| Formula | Symmetry | System | Method | Remark | Result | observed |
|---|---|---|---|---|---|---|
| geikielite (MgTiO3) | - | - | HSE06+D3 | of the electrons alone, at long wavelengths | refractive index 2.03; double refraction 0.233 | refractive index 2.19 (geikielite (hexagonal), mean index) |
| NaYTe4O10 | P42/nbc, No. 133 | on the r2SCAN structure | r2SCANh | - | theoretical band gap 4.5 eV | - |